Computed values

| crystal | space group | functional | remark | highest phonon wavenumber at q = 0 (without LO–TO splitting) [cm^-1] |
|---|---|---|---|---|
| Ba2 Cl1 Cu1 O2 | R3m, No. 160 | r2SCAN+rVV10 | without LO-TO splitting | 659 |